Calculated properties

Formula & Space group & Case & Method & Mean distance to the nearest neighbour [Å] & Distance between the film's outermost nuclei [Å] & Shortest distance between two atoms [Å] \\
\hline
(010) monoclinic AgPtO$_2$ surface & C2/m & 7.7 Å slab & r2SCAN meta-GGA & 2.011 & 6.133 & 1.930 \\
(110) orthorhombic Ni$_2$Sc$_3$Mg$_2$ surface & Cmmm & 10.8 Å slab & DFT (PBEsol) & 2.619 & 10.18 & 2.355 \\
(0001) rhombohedral Sn$_{12}$CuAu$_6$ surface & R-3 & 7.6 Å slab & r2SCAN meta-GGA & 2.701 & 6.134 & 2.598 \\
TaWMo2 & P4/mmm & (110) surface, 9.0 Å film & r2SCAN meta-GGA & 2.676 & 6.669 & 2.621 \\